Computed values

cubic LiCu3TiTe4 (space group P-43m), Mn on the Li site, 1 in 4 by r2SCAN (remark: doubtful: the run may have ended in a false, metastable or unconverged electronic or spin state) => length of lattice vector a 6.086 Å, average of the 4 shortest interatomic distances from the doping site 2.656 Å, lattice volume change on a per-atom basis -0.015 %
tetragonal Nb8Mn (space group I4/mmm), neutral N interstitial, 27-atom cell, Mn-rich by PBEsol => formation enthalpy -2.6 eV